Simulation summary

When the (110) face of MgYScAl (F-43m, no. 216) (slab thickness = 10.0 Å) is calculated with DFT-HSE06, the density of states within about 0.2 eV of the Fermi level is 0.484 states/eV per atom.
When the (10-11) surface of MgIn6Sn2 (P-3m1) (8.2 Å film) is calculated with LDA (VWN) (remark: doubtful), the density of states within about 0.2 eV of the Fermi level is 0.430 states/eV per atom.
When the (001) face of Ti2NbCN2 (I4/mmm, no. 139) (slab thickness = 12.8 Å) is calculated with DFT-HSE06, the density of states within about 0.2 eV of the Fermi level is 0.261 states/eV per atom.
When ThCr2Si2-type ErFe2Ge2 is calculated with DFT-r2SCAN, the density of states within about 0.2 eV of the Fermi level is 1.589 states/eV per atom, the spin polarisation near the Fermi level is -69.87 % and the largest spin moment on one atom is 2.631 μB.
We ran DFT-r2SCAN on the (101) face of La2PdGa10 (I4/mmm, no. 139) (slab thickness = 12.9 Å) and found that its density of states within about 0.2 eV of the Fermi level is 0.314 states/eV per atom.
We ran DFT (LDA) on the (100) face of RhPd2Cu5 (I4/mmm, no. 139) (slab thickness = 5.7 Å) and found that its density of states within about 0.2 eV of the Fermi level is 1.040 states/eV per atom.
We ran TASK on the (101) face of YB2C2 (I4/mcm, no. 140) (slab thickness = 12.7 Å) and found that its density of states within about 0.2 eV of the Fermi level is 0.128 states/eV per atom.
When the (110) surface of Fe5Pt2PdNi2 (Pmmm) (4.3 Å film) is calculated with DFT-PBEsol, the density of states within about 0.2 eV of the Fermi level is 1.008 states/eV per atom, the spin polarisation near the Fermi level is -55.82 % and the largest spin moment on one atom is 3.036 μB.
We ran DFT-r2SCAN on ScPt2Si2 (P4/nmm, no. 129) and found that its density of states within about 0.2 eV of the Fermi level is 0.468 states/eV per atom.
When the (10-10) face of Ti2TaZn6 (P6/mmm, no. 191) (slab thickness = 12.6 Å) is calculated with DFT-r2SCAN, the density of states within about 0.2 eV of the Fermi level is 0.888 states/eV per atom.
When the (100) face of MgMo2Si2 (P4/mbm, no. 127) (slab thickness = 6.6 Å) is calculated with DFT-PBEsol, the density of states within about 0.2 eV of the Fermi level is 1.027 states/eV per atom.
When the (100) face of Pt4Si (P4/nmm, no. 129) (slab thickness = 7.9 Å) is calculated with BLYP (remark: doubtful), the density of states within about 0.2 eV of the Fermi level is 0.679 states/eV per atom.
We ran r2SCAN+SOC on the (100) surface of Ti2W2CN (I-4m2) (8.4 Å film) and found that its density of states within about 0.2 eV of the Fermi level is 0.706 states/eV per atom.
When the (11-20) surface of CaYRh4Sn2 (P-6m2) (6.7 Å film) is calculated with r2SCAN+SOC, the density of states within about 0.2 eV of the Fermi level is 0.563 states/eV per atom.
When the (100) face of Sc3Ir2Cu (Cmmm, no. 65) (slab thickness = 9.1 Å) is calculated with DFT-PBEsol, the density of states within about 0.2 eV of the Fermi level is 0.572 states/eV per atom.
When BaPd4Ge4 (I4/m, no. 87) is calculated with optB86b-vdW, the density of states within about 0.2 eV of the Fermi level is 0.312 states/eV per atom.